Computed values

[r2SCAN] beta-Gd2B4O9: distance to the next conduction band of its spin = 0.00 eV, hole mass = 7.8 m_e, hole density of states mass = 8.5 m_e, effective density of valence states at 300 K = 6.2e+20 per cm³, distance to the next valence band of its spin = 0.09 eV
[r2SCAN] rhombohedral RbOsF6 [R-3m, #166]: distance to the next conduction band of its spin = 0.01 eV, distance to the next valence band of its spin = 0.00 eV
[r2SCAN] monoclinic GdNpO5 [C2/c, #15]: distance to the next conduction band of its spin = 0.00 eV, hole mass = 1.6 m_e, hole density of states mass = 3.4 m_e, effective density of valence states at 300 K = 1.6e+20 per cm³, distance to the next valence band of its spin = 0.08 eV
[r2SCAN] cubic Rb2CeNpO6 [Fm-3m, #225]: distance to the next conduction band of its spin = 0.00 eV, hole density of states mass = 37 m_e, effective density of valence states at 300 K = 5.5e+21 per cm³, distance to the next valence band of its spin = 0.51 eV
[r2SCAN] RbBe2PuF8 [R32]: distance to the next conduction band of its spin = 0.00 eV, distance to the conduction bottom of the other spin = 1.57 eV, hole density of states mass = 32 m_e, effective density of valence states at 300 K = 4.5e+21 per cm³, distance to the next valence band of its spin = 0.21 eV
[r2SCAN] tetragonal LiPuF4 [I41/a, #88]: distance to the next conduction band of its spin = 0.18 eV, distance to the next valence band of its spin = 0.21 eV
[r2SCAN] trigonal KNpF6 [P-31c, #163]: distance to the next conduction band of its spin = 0.00 eV, distance to the conduction bottom of the other spin = 0.50 eV, hole density of states mass = 27 m_e, effective density of valence states at 300 K = 3.6e+21 per cm³, distance to the next valence band of its spin = 0.00 eV, distance to the valence top of the other spin = 2.75 eV
[r2SCAN+U] tetragonal Rb2CeCoO4 [I-4, #82]: distance to the next conduction band of its spin = 0.00 eV, hole mass = 7.0 m_e, hole density of states mass = 5.2 m_e, effective density of valence states at 300 K = 3e+20 per cm³, distance to the next valence band of its spin = 0.11 eV
[r2SCAN] cubic Ba2CeTcO6 [Fm-3m, #225]: distance to the next conduction band of its spin = 0.01 eV, hole mass = 1.5 m_e, hole density of states mass = 2.5 m_e, effective density of valence states at 300 K = 1e+20 per cm³, distance to the next valence band of its spin = 0.40 eV
[r2SCAN+rVV10] rhombohedral CeIBrF [R3m, #160]: distance to the next conduction band of its spin = 0.00 eV, hole density of states mass = 37 m_e, effective density of valence states at 300 K = 5.5e+21 per cm³, distance to the next valence band of its spin = 0.00 eV
[r2SCAN] tetragonal Li2GdHoF8 [I-4, #82]: distance to the next conduction band of its spin = 0.00 eV, distance to the conduction bottom of the other spin = 1.78 eV, hole mass = 22 m_e, hole density of states mass = 16 m_e, effective density of valence states at 300 K = 1.5e+21 per cm³, distance to the next valence band of its spin = 0.04 eV
[r2SCAN] KBeCmF6 [P21/m]: distance to the next conduction band of its spin = 0.00 eV, hole density of states mass = 34 m_e, effective density of valence states at 300 K = 5e+21 per cm³, distance to the next valence band of its spin = 0.01 eV